## BaNiBr6 (space group R-3m)
DFT (PBEsol) results
mean density of states in a window of roughly ±0.2 eV centred on EF: 0.359 states/eV per atom
Hill shear modulus: 11.56 GPa
E_Hill: 29.94 GPa
single-crystal elastic constant C11: 30.18 GPa
single-crystal elastic constant C12: 14.74 GPa
single-crystal elastic constant C13: 21.24 GPa